1. Rb3Cr3Se2S4 (P1): LDA (remark: doubtful: it includes the strain energy of another functional's geometry) mixing enthalpy with respect to R3m RbCrSe₂ and R3m RbCrS₂ 8.557 meV atom⁻¹